Simulation summary

DFT-r2SCAN gives TaMo5 (space group Cmmm) (at 5 GPa) a distance from molybdenum to the furthest atom in its first coordination sphere of 2.745 angstrom and a (V − V_0)/V_0 of -1.819 %. r2SCAN+D3(BJ) predicts that Mo3S2SeTe3 (space group Cm) (6 GPa) has a distance from molybdenum to the furthest atom in its first coordination sphere of 2.701 angstrom and a (V − V_0)/V_0 of -9.591 %.